DFT results

[PBEsol ΔSCF on r²SCAN+rVV10 geometries] bare RuAl(110), C atom (bonded to H, 2 C and Zr; one of 5 alike) of intact adsorbed ZrCp(NMe2)3, coverage 1.00 per nm² (remark: its lab check passed, but had no case like this; the hole is probably overscreened in this small cell; a charge-transfer final state, so the main line may lie higher): carbon 1s electron binding energy below the Fermi level after calibration against a single experimental peak = 284.98 eV
[PBEsol ΔSCF on r²SCAN+rVV10 geometries] clean a-Al2O3 slab, C atom (in C2H6Al; bonded to 3 H and Al) of reacted AlMe2Cl (split into C2H6Al (on Al and O) and Cl (on Al)), coverage 0.90 per nm² (remark: its lab check passed, but had no case like this; one small patch, and a learned potential made the glass; other products may be lower): C 1s binding energy (referenced to the vacuum level of the adsorbate-free surface, calibrated to one measured line) = 289.65 eV
[PBEsol ΔSCF on r²SCAN+rVV10 geometries] hydroxylated monoclinic HfO2(-111), with 2.3 terminal OH and 2.3 bridging OH per nm², C atom (bonded to O and Mo, and to O of the surface) of intact adsorbed Mo(CO)6, coverage 0.76 per nm² (remark: its lab check passed, but had no case like this; a bond of the surface opens; less sure, as electrons probably drifted into a level that the hole pulls down): C 1s binding energy (referenced to the vacuum level of the adsorbate-free surface, calibrated to one measured line) = 292.16 eV
[r²SCAN ΔSCF on r²SCAN+rVV10 geometries] Si3N4(0001) (β phase, OH: 6.0 nm⁻², NH: 6.0 nm⁻²), C atom (in C6H18HfN3; bonded to 3 H and N; one of 6 alike) of the adsorbed product of the step O-H* + Hf(NMe2)4 → O-Hf(NMe2)3* + HNMe2, coverage 0.67 per nm² (remark: its lab check passed, but had no case like this; the surface is metastable, as it has a lower form; the product may have lower forms): C 1s binding energy (referenced to the vacuum level of the adsorbate-free surface, calibrated to one measured line) = 291.05 eV
[RPBE ΔSCF on r²SCAN+rVV10 geometries] TiN(111), with a full layer of O in the places of the next N, and H on one O in three, C atom (bonded to 3 H and Al; one of 3 alike) of intact adsorbed AlMe3, coverage 1.08 per nm² (remark: its lab check passed, but had no case like this; an idealized termination; the hole is probably overscreened in this small cell): carbon 1s electron binding energy below the Fermi level after calibration against a single experimental peak = 283.67 eV
[RPBE ΔSCF on r²SCAN+rVV10 geometries] gaseous benzotriazole, C atom (bonded to N and 2 C; C-N 1.36 Å, C-C 1.39 to 1.41 Å), isolated molecule: vacuum-referenced C 1s core-level binding energy calibrated against one experimental peak = 291.64 eV, ΔE_B(C 1s) relative to C bound to 4 H in CH4(g) = 0.80 eV
[PBEsol ΔSCF on r²SCAN+rVV10 geometries] O(2×2)/Ru(0001) surface with hcp-site O at 1/4 ML coverage, C atom (in C2H6N; bonded to 3 H and N; C-N 1.46 Å) of the adsorbed product of the step Ti(NMe2)4 → Ti(NMe2)3* + NMe2*, coverage 0.99 per nm² (remark: its lab check passed, but had no case like this; the product may have lower forms): carbon 1s electron binding energy below the Fermi level after calibration against a single experimental peak = 285.44 eV
[r²SCAN ΔSCF on r²SCAN+rVV10 geometries] amorphous InGaZnO4 surface with OH at an areal density of 6.9 nm⁻², C atom (bonded to H, 2 C and Zr; one of 5 alike) of intact adsorbed ZrCp(NMe2)3, coverage 0.86 per nm² (remark: its lab check passed, but had no case like this; one small patch, and a learned potential made the glass; the surface is metastable, as it has a lower form; at best metastable, as a reacted form is lower): C 1s binding energy (referenced to the vacuum level of the adsorbate-free surface, calibrated to one measured line) = 290.04 eV
[r²SCAN ΔSCF on r²SCAN+rVV10 geometries] AlN(0001) with 75% NH2 and 25% NH3 on the top-layer Al sites, C atom (bonded to H, O and 2 C) of intact adsorbed AlMe2(OiPr), coverage 1.00 per nm² (remark: its lab check passed, but had no case like this; the slab has an unscreened polarization field; the slab's own field lowers the top's lines by roughly 0.55 eV against the substrate's): C 1s binding energy (referenced to the vacuum level of the adsorbate-free surface, calibrated to one measured line) = 290.36 eV
[r²SCAN ΔSCF on r²SCAN+rVV10 geometries] (101) surface of α-cristobalite SiO2 with a single-silanol density of 4.9 nm⁻², C atom (in C6H18HfN3; bonded to 2 H, N and C; one of 2 alike) of the adsorbed product of the step O-Hf(NEtMe)3* + NH3 → O-Hf(NH2)(NEtMe)2* + HNEtMe (earlier: Hf(NEtMe)4 binds at O-H and loses NEtMe as HNEtMe), coverage 0.61 per nm² (remark: its lab check passed, but had no case like this; the product may have lower forms): C 1s binding energy (referenced to the vacuum level of the adsorbate-free surface, calibrated to one measured line) = 290.65 eV
[PBEsol ΔSCF on HSE06 geometries] SiO2 on diamond(111), mean line of the regular C atoms inside the diamond in a stack (remark: one small model of the interface): core-level C 1s binding energy (from the valence band maximum of diamond, calibrated to one measured line) = 285.15 eV
[r²SCAN ΔSCF on r²SCAN+rVV10 geometries] clean GaN(10-10) surface, C atom (bonded to 3 H and C) of intact adsorbed EtOH, coverage 1.01 per nm² (remark: its lab check passed, but had no case like this; at best metastable, as a reacted form is lower): C 1s binding energy (referenced to the vacuum level of the adsorbate-free surface, calibrated to one measured line) = 290.06 eV
[HSE06 ΔSCF on r²SCAN+rVV10 geometries] fully H-covered Si(111) (one terminal H per top Si), C atom (in C5H3F6O2; bonded to H and 2 C) of reacted hexafluoroacetylacetone (enol) (turned into C5H3F6O2 (with H from the slab, on Si)), coverage 0.87 per nm² (remark: its lab check passed, but had no case like this; other products may be lower): C 1s binding energy (referenced to the vacuum level of the adsorbate-free surface, calibrated to one measured line) = 289.49 eV
[PBEsol ΔSCF on r²SCAN+rVV10 geometries] pristine Ir(111), C atom (bonded to H and 2 C, and to 2 Ir of the surface; C-C 1.47 to 1.51 Å, C-surface Ir 2.21 to 2.54 Å) of intact adsorbed CoCp2, coverage 0.98 per nm² (remark: its lab check passed, but had no case like this; partly dissociated, with a bond stretched by over 18%): carbon 1s electron binding energy below the Fermi level after calibration against a single experimental peak = 284.40 eV
[RPBE ΔSCF on r²SCAN+rVV10 geometries] pristine Mo(110), C atom (in C5H4; bonded to H and 2 C, and to 2 Mo of the surface; one of 2 alike) of the adsorbed product of the step C5H5* → C5H4* + H* (earlier: Cp is adsorbed alone), coverage 0.89 per nm² (remark: its lab check passed, but had no case like this; the product may have lower forms): carbon 1s electron binding energy below the Fermi level after calibration against a single experimental peak = 284.66 eV
[PBEsol ΔSCF on r²SCAN+rVV10 geometries] bare W(110), C atom (in C6H6N; bonded to H and 2 C, and to 2 W of the surface) of the adsorbed product of the step aniline → NHPh* + H* (aniline dissociates at a bond to H), coverage 0.88 per nm² (remark: its lab check passed, but had no case like this; the product may have lower forms): carbon 1s electron binding energy below the Fermi level after calibration against a single experimental peak = 284.60 eV